Calculations on substitutional Ga on the Si site at the 90° Shockley partial dislocation in silicon (Fd-3m) (Burgers vector 1/6⟨112⟩, line along ⟨110⟩, glide plane (111), core structure: glide set, with the double-period reconstruction, one defect per 15.4 Å of line) with HSE06 on r2SCAN geometries (remark: not checked against measurements) yield an equilibrium charge state q at the dislocation core for EF = E_VBM + Eg/2 of -1 e and a most stable charge state in the bulk with the Fermi level at mid-gap of -1 e.